Calculated properties

compound; symmetry; functional; remark; formation energy from the elements [eV atom⁻¹]
InAuSSe; R3m; PET-OMat-S (machine-learned potential); -; -0.19
Li2AgGe; Fm-3m; PET-OMAD-S (machine-learned potential); -; -0.25
NbTaP2; Pmm2; MACE-MPA-0 (machine-learned potential); -; -0.93
MoTaCN; P3m1; PBEsol; -; -0.56
In3Lu; Pm-3m; PBEsol; -; -0.39
Ta2PSbS2; Cm; PBEsol; doubtful: it includes the strain energy of another functional's geometry; -0.66
BaCsI3; Pm-3m; PBE; -; -1.80
Cd2AsCl; P3m1; PBE; -; -0.41